1. intermediate species in Ge–Si bond rupture through attack of HF₂⁻ on Ge(SiH₃)(OH)₂-SiH₃ (a molecular model of SiGe) in aqueous medium, 2 further explicit waters, etchant at 1 mol/L, associative path; at this point: adduct: B3LYP-D4/C-PCM Ge–Si distance to the leaving group 2.398 angstrom, new Ge–F bond length 2.011 angstrom, angle between the newly formed bond and the leaving-group bond 92 degrees
2. first intermediate in the aqueous cleavage of the Ge-Si bond of Ge(SiH3)(OH)2-SiH3 (a cluster model of SiGe) by F⁻, 1 further explicit water, etchant at 1 mol/L, associative path; at this point: adduct: B3LYP-D4/C-PCM Ge–Si distance to the leaving group 2.388 angstrom, new Ge–F bond length 2.315 angstrom, angle between the newly formed bond and the leaving-group bond 79 degrees
3. third transition state in the aqueous oxidation of the Ge-Si bond of Ge(OH)3-SiH3 (a cluster model of SiGe) by H2O2, 3 further explicit waters, etchant at 1 mol/L, multistep oxidation; at this point: Si-O forms and H transfer: B3LYP-D4/C-PCM Ge–Si distance to the leaving group 4.656 angstrom, absolute value of the imaginary frequency 677 cm-1
4. the first transition state in the aqueous cleavage of the Ge-Si bond of Ge(OSiH3)3-SiH3 (a cluster model of SiGe under its native oxide) by OH⁻, 3 further explicit waters, etchant at 1 mol/L, associative path; at this point: Ge-O forms and H transfer: B3LYP-D4/C-PCM Ge–Si distance to the leaving group 2.378 angstrom, absolute value of the imaginary frequency 143 cm-1, Ge-O distance (forming bond) 2.467 angstrom, forming bond–leaving group bond angle 77 degrees
5. second TS in the aqueous Ge-Si bond-breaking reaction between HF and the Ge(SiH₃)(OH)₂-SiH₃ cluster model of SiGe, 3 further explicit waters, etchant at 1 mol/L, associative path; at this point: Ge-Si breaks: B3LYP-D4/C-PCM Ge–Si distance to the leaving group 3.640 angstrom, absolute value of the imaginary frequency 52 cm-1
6. first transition state in the aqueous oxidation of the Ge-Si bond of GeH2(SiH3)-SiH3 (a cluster model of SiGe) by HO2⁻, 2 further explicit waters, etchant at 1 mol/L, multistep oxidation; at this point: Si-O forms: B3LYP-D4/C-PCM (remark: the vibrations don't confirm a saddle) Ge–Si distance to the leaving group 2.384 angstrom, absolute value of the imaginary frequency 29 cm-1
7. second transition state in the aqueous oxidation of the Ge-Si bond of Ge(SiH3)(OH)2-SiH3 (a cluster model of SiGe) by HO2⁻, 6 further explicit waters, etchant at 1 mol/L, multistep oxidation; at this point: Ge-O forms, Ge-Si breaks, O-O breaks and H transfer: B3LYP-D4/C-PCM Ge–Si distance to the leaving group 2.751 angstrom, absolute value of the imaginary frequency 179 cm-1, Ge-O distance (forming bond) 2.700 angstrom, forming bond–leaving group bond angle 37 degrees
8. first transition state in the aqueous oxidation of the Ge-Si bond of Ge(GeH3)(SiH3)(OH)-SiH3 (a cluster model of SiGe) by H2O2, 3 further explicit waters, etchant at 1 mol/L, multistep oxidation; at this point: Si-O forms and 2 H transfers: B3LYP-D4/C-PCM Ge–Si distance to the leaving group 2.409 angstrom, absolute value of the imaginary frequency 668 cm-1
9. first intermediate in the aqueous oxidation of the Ge-Si bond of GeHF2-SiH3 (a cluster model of SiGe) by HO2⁻, 3 further explicit waters, etchant at 1 mol/L, multistep oxidation; at this point: adduct: B3LYP-D4/C-PCM Ge–Si distance to the leaving group 2.391 angstrom, new Ge–O bond length 1.880 angstrom, angle between the newly formed bond and the leaving-group bond 116 degrees
10. gaseous Ge(SiCl3)Cl3, name: trichloro(trichlorosilyl)germane: ωB97X-D3(BJ) germanium–silicon distance 2.356 angstrom, central atom–ligand distance d(Ge–Cl) 2.125 angstrom, Cl–Ge–Cl valence angle 108 degrees, chlorine–germanium–silicon angle 111 degrees
11. third transition state in the aqueous oxidation of the Ge-Si bond of Ge(GeH3)(SiH3)(OH)-SiH3 (a cluster model of SiGe) by peracetic acid, 3 further explicit waters, etchant at 1 mol/L, multistep oxidation; at this point: Ge-O forms, Ge-Si breaks and O-O breaks: B3LYP-D4/C-PCM Ge–Si distance to the leaving group 2.482 angstrom, absolute value of the imaginary frequency 426 cm-1, Ge-O distance (forming bond) 2.710 angstrom, forming bond–leaving group bond angle 40 degrees
12. the first transition state in the aqueous oxidation of the Ge-Si bond of Ge(SiH3)3-SiH3 (a cluster model of SiGe) by HO2⁻, 3 further explicit waters, etchant at 1 mol/L, multistep oxidation; at this point: Si-O forms: B3LYP-D4/C-PCM (remark: the vibrations don't confirm a saddle) Ge–Si distance to the leaving group 2.387 angstrom, absolute value of the imaginary frequency 27 cm-1
13. the third transition state in the aqueous cleavage of the Ge-Si bond of Ge(OH)2F-SiH3 (a cluster model of SiGe) by HF2⁻, 3 further explicit waters, etchant at 1 mol/L, associative path; at this point: Ge-Si breaks: B3LYP-D4/C-PCM Ge–Si distance to the leaving group 3.552 angstrom, absolute value of the imaginary frequency 120 cm-1
14. transition state in the aqueous cleavage of the Ge-Si bond of GeH2(SiH3)-SiH3 (a cluster model of SiGe) by H2F3⁻, 3 further explicit waters, etchant at 1 mol/L, direct path with no adduct; at this point: Ge-F forms, Ge-Si breaks and 2 H transfers: B3LYP-D4/C-PCM Ge–Si distance to the leaving group 3.301 angstrom, absolute value of the imaginary frequency 938 cm-1, Ge-F distance (forming bond) 1.867 angstrom, forming bond–leaving group bond angle 176 degrees
15. second intermediate in the aqueous oxidation of the Ge-Si bond of Ge(GeH3)(SiH3)(OH)-SiH3 (a cluster model of SiGe) by HO2⁻, 3 further explicit waters, etchant at 1 mol/L, multistep oxidation; at this point: with the bond broken and nothing in its place: B3LYP-D4/C-PCM Ge–Si distance to the leaving group 4.378 angstrom
16. the third intermediate in the aqueous cleavage of the Ge-Si bond of Ge(SiH3)F2-SiH3 (a cluster model of SiGe) by HF2⁻, 3 further explicit waters, etchant at 1 mol/L, associative path; at this point: adduct: B3LYP-D4/C-PCM Ge–Si distance to the leaving group 2.437 angstrom